DFT results

At the HSE06 level, the Sr₂PdCuAs₂ (11-20) surface in P-6m2, hexagonal (d_slab = 8.4 Å) shows a WF of 3.8 eV.
According to r2SCAN+rVV10, TlCdF₂Br in P4mm, tetragonal has a V/N of 24 Å^3/atom.
At the r2SCAN level, the BaCaSi (100) surface in Pnma, orthorhombic (d_slab = 4.2 Å) shows an electron affinity of 1.8 eV.
According to HSE06, the Y₂Ni₆B (111) surface in Fm-3m, cubic (d_slab = 17.8 Å) (remark: doubtful: it includes the strain energy of another functional's geometry) has a specific surface energy of 1.3 J m⁻².
At the LDA level, a neutral Pt vacancy defect (Vac_Pt) (11-fold site) in Pt₄Sn in C2/c, monoclinic (30-atom supercell, Pt-rich conditions) (remark: doubtful: it includes the strain energy of another functional's geometry) shows an E_form of 1.4 eV.
At the AM05 level, Hg4Mg8TeS7Se4 in P3m1 (remark: doubtful: it includes the strain energy of another functional's geometry) shows a mixing energy relative to HgMg₂S₂Se and HgMg₂Te₂Se in the P3m1 structure of 2.936 meV per atom.
According to TASK, a slab cut parallel to the (110) plane of KNa₂P (roughly 8 angstroms thick, using the ordered phase's crystallographic axes, outermost sodium atoms replaced by lithium) has an electron affinity of 0.8 eV.
At the PBEsol level, a neutral Ca vacancy in Ca4MgAg3 in P4/mmm (32-atom cell) shows a mean density of states in a window of roughly ±0.4 eV centred on EF of 0.689 states/eV per atom.